First-principles data

Q: What does r²SCAN give for VW2B4 (space group Immm)?
A: The unsigned on-site spin magnetic moment (V, w/ SOC) is 0.44 μB.